H-containing amorphous SiBCN (8 at.% H, simulated as Si28B24N54C8H10), reaction Si-C + H2 → Si-H + H-C of one molecule with one Si-C bond, averaged over 3 representative bonds | r2SCAN on r2SCAN+rVV10 geometries (remark: the same calculation in r2SCAN+rVV10 missed its lab check on reaction energies; the glass is a bond-switching model; this glass's gap and easiest reactions may be those of defects; many such bonds gave no path) | reaction energy (from the free gas and the empty glass, negative if favourable) 1.01 eV
the reaction Al(CH3)2Cl* + TiF4* → Al(CH3)2ClF* + TiF3* on Al-terminated γ-TiAl(110) | RPBE//rev-vdW-DF2 (remark: this method puts whole depositions too far uphill; may include the slab's own magnetism) | reaction energy (each species adsorbed separately) 0.15 eV
the reaction SiFN(CH3)2* → N(CH3)2* + SiF* on Si-terminated NbSi2(10-12) | r2SCAN+rVV10//rev-vdW-DF2 (remark: not checked against measurements) | reaction energy (each species adsorbed separately) -0.39 eV
breakup of surface-bound CH3CH into surface-bound CH2CH and H fragments on (021)-oriented, Si-terminated C49 TiSi2 (crystal axes chosen so that a < c < b) | rev-vdW-DF2 (remark: not checked against measurements) | reaction energy (each species adsorbed separately) -0.17 eV
the reaction Al(CH3)2* + CuCl* → Al(CH3)2Cl* + Cu* on Al-terminated θ-CuAl2(001) | r2SCAN+rVV10//rev-vdW-DF2 (remark: this method puts whole depositions too far uphill; the surface itself rearranges) | reaction energy (each species adsorbed separately) -0.39 eV
a-HfO2 with a surface OH coverage of 6.7 per nm², reaction [C2H5S]* + Hf(NMe2)4 → NMe2* + [C2H5S]Hf(NMe2)3 (Hf(NMe2)4 = tetrakis(dimethylamido)hafnium) at a full inhibitor layer of ethanethiol (bound by EtSH + OH* → C2H5S* + H2O; 3.3 per nm²), less one molecule per cell,, 1.19 nm² supercell | optB88-vdW//r2SCAN+rVV10 (remark: not checked against measurements; one patch of a glass that a learned potential made; the separated products may be too high) | reaction energy (from the separated reactants to the separated products) 0.30 eV
H-covered diamond(111), reaction H* + H* → H2(g) (recombinative desorption) at two neighbouring top atoms (C-H and C-H), 0.88 nm² supercell | RPBE//r2SCAN+rVV10 (remark: not checked against measurements) | reaction energy (to the separated products) 3.86 eV
the reaction CH3C(CH3)C(CH3)CH3* → CH3C(CH2)C(CH3)CH3* + H* on Ru(0001) | RPBE//rev-vdW-DF2 (remark: not checked against measurements) | reaction energy (each species adsorbed separately) -0.47 eV
RhCl3* + Si* -> RhCl2* + SiCl* on Rh (111) | rev-vdW-DF2 (remark: this method puts whole depositions too far uphill) | reaction energy (each species adsorbed separately) -0.38 eV
amorphous Al2SiO5, reaction Al-O + H2O → Al-OH + H-O of one molecule with one Al-O bond, at one 1.8 Å bond picked as typical, with the attacked Al bonded to 4 O, and the leaving O to 3 Al at angles of 123° and 127° to the bond | r2SCAN on r2SCAN+rVV10 geometries (remark: the same calculation in r2SCAN+rVV10 missed its lab check on reaction energies; a learned potential made the glass; other bonds change too; the search is unsure in glasses with a metal; the attacked bond doesn't fully break) | reaction energy (from the free gas and the empty glass, negative if favourable) 1.05 eV
the reaction Ti(N(CH3)2)2(NH3)(Cp)* → Ti(N(CH3)2)2(NH2)(Cp)* + H* on N/Ti-terminated TiN(100) | RPBE//rev-vdW-DF2 (remark: this method puts whole depositions too far uphill) | reaction energy (each species adsorbed separately) -0.12 eV
splitting of surface-bound Mo(NH)F into surface-bound Mo(NH) and one fluorine adatom on the (001) face of beta-Mo2N terminated by molybdenum and nitrogen | optB88-vdW//rev-vdW-DF2 (remark: this method puts whole depositions too far uphill; the program warned about an electronic state) | reaction energy (each species adsorbed separately) 1.07 eV
elementary step *HI → *H + *I on the Al/Ir-terminated (110) surface of IrAl | rev-vdW-DF2 (remark: not checked against measurements) | reaction energy (each species adsorbed separately) -1.80 eV
the reaction Ti(N(CH3)2)2* + H* → Ti(N(CH3)2)* + HN(CH3)2* on Si/Ti-terminated Ti5Si3(0001) | RPBE//rev-vdW-DF2 (remark: this method puts whole depositions too far uphill; its magnetic state may differ from rev-vdW-DF2's; the program warned about an electronic state) | reaction energy (each species adsorbed separately) 1.24 eV
bare Cu(111), reaction C8H17S* → C8H17* + S* at a full inhibitor layer of 1-octanethiol (bound by OctSH → C8H17S* + ½ H2; 6.1 per nm²), 1.48 nm² cell | RPBE//r2SCAN+rVV10 (remark: r2SCAN+rVV10 missed its lab check on layers' densities and losses; the products may lie far above their lowest places) | reaction energy (to the adsorbed products) 1.45 eV
otherwise clean Si(001)-2×1 with rebonded SB steps, reaction SiH2Cl* → SiH2* + Cl* (decomposition of an adsorbed fragment; the group's Cl moves to a surface Si atom that is three or more bonds from its site, and its Si atom bonds to a surface Si atom that is bonded to its site) at two neighbouring rebonded atoms at a step's foot (Si-SiH2Cl and Si-Cl), 4.73 nm² cell | r2SCAN+rVV10 (remark: not checked against measurements; a bare dimer is flat rather than buckled in some state; the steps were kept buckled, though a level form with spins is lower in some methods) | reaction energy -0.59 eV
a-SiO2 with a surface OH coverage of 4.1 per nm², reaction ethanedithiol → C2H5S2* + H* (by S-H scission, opening one of the surface's Si-O bonds; ethanedithiol = 1,2-ethanedithiol), 1.45 nm² supercell | HSE06-D3(BJ)//r2SCAN+rVV10 (remark: not checked against measurements; one patch of a glass that a learned potential made; the slab has a lower form) | reaction energy (from the separated reactants to the adsorbed products) -0.66 eV
clean (111) facet of Pt, reaction RuO4 → RuO3* + O*, 1.07 nm² supercell | r2SCAN+rVV10 (remark: not checked against measurements; its electronic state is in doubt) | reaction energy (from the separated reactants to the adsorbed products) -2.40 eV
splitting of SiF2N(CH3)2* into N(CH3)2* + SiF2* on the mixed cobalt/silicon-terminated CoSi(100) surface | optB88-vdW//rev-vdW-DF2 (remark: not checked against measurements) | reaction energy (each species adsorbed separately) 0.62 eV
transfer of CH3C(CH2)C(CH2)CH2 from adsorbed Ru(CH3C(CH2)C(CH2)CH2) onto the Al-terminated RuAl(100) surface leaving Ru as an adatom | RPBE//rev-vdW-DF2 (remark: this method puts whole depositions too far uphill) | reaction energy (each species adsorbed separately) 0.50 eV
the reaction MoOCl4* + SiH3* → MoOCl3* + SiH3Cl* on Si-terminated Mo3Si(110) | RPBE//rev-vdW-DF2 (remark: this method puts whole depositions too far uphill) | reaction energy (each species adsorbed separately) -0.43 eV
amorphous TiO2 with 4.1 OH per nm², reaction [C5H7O2]* + Hf(NMe2)4 → NMe2* + [C5H7O2]Hf(NMe2)3* (Hf(NMe2)4 = tetrakis(dimethylamido)hafnium) at a full inhibitor layer of acetylacetone (enol) (bound by Hacac + OH* → C5H7O2* + H2O; 2.0 per nm²), less one molecule per cell,, 1.46 nm² cell | r2SCAN+rVV10 (remark: not checked against measurements; one patch of a glass that a learned potential made) | reaction energy (from the separated reactants to the adsorbed products) -1.34 eV
the reaction N2H4* → NH2NH* + H* on Mo(111) | rev-vdW-DF2 (remark: not checked against measurements) | reaction energy (each species adsorbed separately) -1.15 eV
surface step AlH3Br* + TiBr3* → TiHBr3* + AlH2Br* on the aluminum-terminated (110) face of Al3Ti | r2SCAN+rVV10//rev-vdW-DF2 (remark: this method puts whole depositions too far uphill; may include the slab's own magnetism; the program warned about an electronic state) | reaction energy (each species adsorbed separately) -0.35 eV